r²SCAN run on C3Li2O9Zn2 [R32, no. 155] finished: formation energy = -1.72 eV per atom
Our DFT code (PBEsol) run on Si: silicon with 2 Cu and 1 Si added, structure 9d7587 finished: energy from the start = 0.75 eV
HSE06 run on TlYO2Br2 [Pmmn] finished: theoretical least direct gap = 1.90 eV
r2SCAN, against HSE06's band edges run on As2O5 [P212121], Ge on As's site finished: defect's acceptor level, above the valence-band top = 1.54 eV, defect's deepest level, from the nearer band edge = 1.54 eV, defect's classical barrier to capture = 0.17 eV
Our DFT code (r2SCAN) run on SnSe containing 10^19.6 Li atoms/cm³, grown at 450 °C and anion richness 1 (0 = anion-poor, 1 = anion-rich) finished: log10 of the holes per cm³ = 19.95, log10 of the compensating charge per cm³ = 13.36, supersaturation = -0.0762 eV
rev-vdW-DF2 run on Ac2BiI2 [P-3m1, no. 164] finished: formation energy = -1.28 eV per atom
GGA-PBE run on Ba2Ir [P42/mnm], (110) surface finished: surface energy = 0.33 J/m²
Quantum ESPRESSO (PBE, charged gate) run on H|Ge2Si1|H at −0.48% strain with 6×10¹² electrons per cm² finished: Stark shift of the gap = 51 meV, capacitance-equivalent thickness = 1.83 nm
r²SCAN run on Cu4Si2Zr3 [P-62m, no. 189] finished: density = 7.00 g/cm³, energy above competing phases = -16 meV/atom, cohesive energy = 5.23 eV/atom, states at Fermi level = 0.37 per eV per atom
r²SCAN run on F6InSc [R-3, no. 148] finished: electron mass in the lightest direction = 0.70 mₑ, electron mass in the heaviest direction = 0.74 mₑ, density-of-states mass of the electrons = 0.71 mₑ, electrons' distance to the next band at their edge = 1.01 eV, electrons' least distance to the next band, among the states near their edge = 0.90 eV, distance from the electrons' edge to the other spin's = 0.00 eV
HSE06 with charge correction, and PBE+U band edges corrected to HSE06 run on Ba–O pair in Al9Ga27N36 finished: level above the valence edge = 1.042 eV, luminescence energy = 2.27 eV
r2SCAN+rVV10 run on As3CsRu4 [P4/mmm, no. 123] finished: net magnetic moment = 0.00 μB per atom
r²SCAN run on BiNdOS2 [P4/nmm, no. 129] finished: density = 6.38 g/cm³, energy above competing phases = 16 meV/atom
r²SCAN run on Ag2Cs2S4Sn [Pccm, no. 49] finished: volume = 30.3 Å³ per atom
r²SCAN run on Ca2Ge2OS6Zn [P-42_1m, no. 113] finished: density = 3.22 g/cm³, energy above competing phases = -10 meV/atom, cohesive energy = 4.22 eV/atom
GGA-PBE run on CsCl-type HfIr, (2 1 1) facet finished: surface energy = 1.51 J/m²